Simulation summary

formula  theory  remark  result
tetragonal Cu2HgSiTe4(001) with a tetragonal InGaAs2(100) [zincblende (110)] overlayer  r2SCAN+rVV10 with HSE06 band edges  -  valence band offset E_v(InGaAs2) − E_v(Cu2HgSiTe4) -0.21 eV; conduction band offset E_c(InGaAs2) − E_c(Cu2HgSiTe4) -0.34 eV
hexagonal CaP(10-10) with a rhombohedral CaSnF6(01-12) overlayer  r2SCAN+rVV10 with HSE06 band edges  -  valence band offset E_v(CaSnF6) − E_v(CaP) -7.26 eV; conduction band offset E_c(CaSnF6) − E_c(CaP) -0.32 eV
tetragonal Cu2CdSnTe4(101) with a cubic ZnSe(110) overlayer  r2SCAN+rVV10 with HSE06 band edges  -  valence band offset E_v(ZnSe) − E_v(Cu2CdSnTe4) -0.74 eV; conduction band offset E_c(ZnSe) − E_c(Cu2CdSnTe4) 1.09 eV
P-3m1 ZrS2(0001) on Pnma SrIn2O4(100)  r2SCAN+rVV10 with HSE06 band edges  -  valence band offset E_v(ZrS2) − E_v(SrIn2O4) 0.76 eV; conduction band offset E_c(ZrS2) − E_c(SrIn2O4) -1.06 eV
monoclinic GdNbO4(110) with a cubic BAs(110) overlayer  r2SCAN+rVV10 with HSE06 band edges  4f levels left out  valence band offset E_v(BAs) − E_v(GdNbO4) 2.43 eV; conduction band offset E_c(BAs) − E_c(GdNbO4) -1.00 eV
tetragonal TeO2(101) with a rhombohedral Ga2O3(0001) overlayer  r2SCAN+rVV10 with HSE06 band edges  -  valence band offset E_v(Ga2O3) − E_v(TeO2) 0.18 eV; conduction band offset E_c(Ga2O3) − E_c(TeO2) 0.69 eV
cubic Rb2SnCl6(110) with a cubic BaZrO3(110) overlayer  r2SCAN+rVV10 with HSE06 band edges  -  valence band offset E_v(BaZrO3) − E_v(Rb2SnCl6) 1.16 eV; conduction band offset E_c(BaZrO3) − E_c(Rb2SnCl6) 2.07 eV
tetragonal NdOBr(001) with a cubic GeTe(100) overlayer  r2SCAN+rVV10 with HSE06 band edges  4f levels left out  valence band offset E_v(GeTe) − E_v(NdOBr) 3.55 eV; conduction band offset E_c(GeTe) − E_c(NdOBr) -1.66 eV
orthorhombic CuSbS2(001) with a tetragonal GeO2(110) overlayer  r2SCAN+rVV10 with HSE06 band edges  -  valence band offset E_v(GeO2) − E_v(CuSbS2) -3.23 eV; conduction band offset E_c(GeO2) − E_c(CuSbS2) -1.12 eV
P-4m2 AlGaAs2(001) [zincblende (100)] on I-42d ZnSiAs2(100), fit 4  r2SCAN+rVV10 with dielectric-dependent hybrid r2SCAN band edges  not checked against measurements  valence band offset E_v(AlGaAs2) − E_v(ZnSiAs2) -0.18 eV; conduction band offset E_c(AlGaAs2) − E_c(ZnSiAs2) -0.09 eV
hexagonal BaAgSb(10-12) with an orthorhombic YCuS2(100) overlayer  r2SCAN+rVV10 with HSE06 band edges  -  valence band offset E_v(YCuS2) − E_v(BaAgSb) -2.16 eV; conduction band offset E_c(YCuS2) − E_c(BaAgSb) 0.14 eV
tetragonal ZnSnSb2(101) with a tetragonal CdSnAs2(101) overlayer  r2SCAN+rVV10  not checked against measurements  valence band offset E_v(CdSnAs2) − E_v(ZnSnSb2) -0.58 eV; conduction band offset E_c(CdSnAs2) − E_c(ZnSnSb2) -0.63 eV
rhombohedral RbDyS2(10-14) with a monoclinic Nb2O5(100) overlayer  r2SCAN+rVV10 with HSE06 band edges  4f levels left out  valence band offset E_v(Nb2O5) − E_v(RbDyS2) -2.68 eV; conduction band offset E_c(Nb2O5) − E_c(RbDyS2) -1.71 eV
tetragonal ZnSiAs2(110) with an orthorhombic CaBr2(010) overlayer  r2SCAN+rVV10 with HSE06 band edges  -  valence band offset E_v(CaBr2) − E_v(ZnSiAs2) -2.63 eV; conduction band offset E_c(CaBr2) − E_c(ZnSiAs2) 1.56 eV
P-4m2 InGaSb2(100) [zincblende (110)] on P-4m2 CdZnTe2(112) [zincblende (110)], fit 4  r2SCAN+rVV10  not checked against measurements  valence band offset E_v(InGaSb2) − E_v(CdZnTe2) 0.67 eV; conduction band offset E_c(InGaSb2) − E_c(CdZnTe2) -0.59 eV
hexagonal AlN(11-20) with a monoclinic Bi2O3(010) overlayer  r2SCAN+rVV10 with HSE06 band edges  -  valence band offset E_v(Bi2O3) − E_v(AlN) 0.40 eV
tetragonal CuGaTe2(110) with a cubic RbCaF3(110) overlayer  r2SCAN+rVV10 with HSE06 band edges  -  valence band offset E_v(RbCaF3) − E_v(CuGaTe2) -5.34 eV; conduction band offset E_c(RbCaF3) − E_c(CuGaTe2) 2.18 eV
tetragonal InGaAs2(112) [zincblende (110)] with a tetragonal CuAlTe2(110) overlayer, coincidence cell 2  r2SCAN+rVV10 with dielectric-dependent hybrid r2SCAN band edges  not checked against measurements  valence band offset E_v(CuAlTe2) − E_v(InGaAs2) -0.06 eV; conduction band offset E_c(CuAlTe2) − E_c(InGaAs2) 1.58 eV
P-3m1 La2O2Se(01-11) on Pnma Cs2S(001)  r2SCAN+rVV10 with HSE06 band edges  -  valence band offset E_v(La2O2Se) − E_v(Cs2S) -0.38 eV; conduction band offset E_c(La2O2Se) − E_c(Cs2S) -0.34 eV
cubic Cu3TaS4(110) with an orthorhombic Bi2SiO5(110) overlayer  r2SCAN+rVV10 with HSE06 band edges  -  valence band offset E_v(Bi2SiO5) − E_v(Cu3TaS4) -1.07 eV
tetragonal MgGeP2(101) with a tetragonal AgGaS2(101) overlayer, coincidence cell 2  r2SCAN+rVV10  this method missed its lab check  valence band offset E_v(AgGaS2) − E_v(MgGeP2) -0.27 eV; conduction band offset E_c(AgGaS2) − E_c(MgGeP2) -0.37 eV
Cmce Ba5Sb4(100) on P42/mnm MgF2(100)  r2SCAN+rVV10 with HSE06 band edges  -  valence band offset E_v(Ba5Sb4) − E_v(MgF2) 6.90 eV; conduction band offset E_c(Ba5Sb4) − E_c(MgF2) -2.02 eV
monoclinic Gd3BiO3(001) with a SiO2(110) [I-42d] overlayer  r2SCAN+rVV10 with HSE06 band edges  4f levels left out  valence band offset E_v(SiO2) − E_v(Gd3BiO3) -6.12 eV; conduction band offset E_c(SiO2) − E_c(Gd3BiO3) 1.09 eV
tetragonal AgAlSe2(101) with a tetragonal CuInSe2(101) overlayer  r2SCAN+rVV10 with dielectric-dependent hybrid r2SCAN band edges  not checked against measurements  valence band offset E_v(CuInSe2) − E_v(AgAlSe2) 0.98 eV; conduction band offset E_c(CuInSe2) − E_c(AgAlSe2) -1.03 eV